First-principles data

NiAs-type barium monoxide (space group P6₃/mmc, #194), Lu_Ba defect, 6.25% Lu-doped | vdW-DF-cx (remark: doubtful) | net spin moment of the cell 0.407 μB | largest spin moment on one atom 0.027 μB